Computed values

formula	space group	theory	result	expt.
Ag2La2Ti3O10	I4/mmm	PBE	density ρ 6.08 g/cm3; energy above the lowest-energy combination of other phases 69 meV per atom; crystal binding energy relative to isolated atoms 6.21 eV/atom	-
orthorhombic Y<sub>2</sub>ScCu<sub>3</sub>Al<sub>3</sub>	Amm2	r2SCAN	density ρ 5.00 g/cm3; energy above the lowest-energy combination of other phases 11 meV per atom; crystal binding energy relative to isolated atoms 4.34 eV/atom; DOS at the Fermi level 0.60 per eV per atom	-
orthorhombic Ti<sub>2</sub>Ta<sub>3</sub>WOs<sub>4</sub>	Cmmm	PBE	density ρ 16.62 g/cm3; energy above the lowest-energy combination of other phases 3 meV per atom; crystal binding energy relative to isolated atoms 8.15 eV/atom; DOS at the Fermi level 0.29 per eV per atom	-
orthorhombic PbAl<sub>2</sub>O<sub>4</sub> (lead aluminate)	Ama2	r2SCAN	density ρ 5.42 g/cm3; energy above the lowest-energy combination of other phases 5 meV per atom; crystal binding energy relative to isolated atoms 5.77 eV/atom	PbAl2O4 (P21): density = 5640 kg/m³
rhombohedral Tl<sub>3</sub>CrWCl<sub>9</sub>	R3m	r2SCAN	density ρ 5.18 g/cm3; crystal binding energy relative to isolated atoms 3.33 eV/atom	-
tetragonal bismuth cobaltate	-	r²SCAN+U	density ρ 7.95 g/cm3; energy above the lowest-energy combination of other phases 42 meV per atom	-
monoclinic LaCO	C2/m	vdW-DF3-opt2	density ρ 5.43 g/cm3; energy above the lowest-energy combination of other phases 54 meV per atom	-
tetragonal BaCuN	P4<sub>2</sub>/mmc	r2SCAN	density ρ 6.08 g/cm3; energy above the lowest-energy combination of other phases 99 meV per atom; DOS at the Fermi level 0.14 per eV per atom	-
monoclinic LiCuO<sub>2</sub>	C2/m	PBE	density ρ 4.33 g/cm3; energy above the lowest-energy combination of other phases -22 meV per atom; crystal binding energy relative to isolated atoms 3.93 eV/atom	-
ZrNb4	P4/nmm	r²SCAN+rVV10	density ρ 8.15 g/cm3; crystal binding energy relative to isolated atoms 6.58 eV/atom; DOS at the Fermi level 1.398 per eV per atom	-
orthorhombic Mg<sub>3</sub>PoSe<sub>2</sub>	Cmc2<sub>1</sub>	r²SCAN+rVV10	density ρ 4.17 g/cm3; crystal binding energy relative to isolated atoms 3.39 eV/atom	-
Rh6Ge2B	P-62m	r2SCAN	density ρ 10.97 g/cm3; energy above the lowest-energy combination of other phases 91 meV per atom; crystal binding energy relative to isolated atoms 5.48 eV/atom; DOS at the Fermi level 0.86 per eV per atom	-
TlCoO3	Pnma	r2SCAN	density ρ 10.02 g/cm3; crystal binding energy relative to isolated atoms 4.04 eV/atom	-
triclinic PdSeCl	P-1	r²SCAN+rVV10	density ρ 5.60 g/cm3; energy above the lowest-energy combination of other phases 42 meV per atom; crystal binding energy relative to isolated atoms 3.34 eV/atom	-
monoclinic Na<sub>2</sub>RuOsO<sub>6</sub>	P2<sub>1</sub>/c	r2SCAN	density ρ 6.72 g/cm3; energy above the lowest-energy combination of other phases 7 meV per atom; crystal binding energy relative to isolated atoms 4.78 eV/atom	-
monoclinic K<sub>2</sub>AgFeBr<sub>6</sub>	P2<sub>1</sub>/c	r²SCAN+rVV10	density ρ 4.22 g/cm3; energy above the lowest-energy combination of other phases 13 meV per atom; crystal binding energy relative to isolated atoms 3.05 eV/atom	-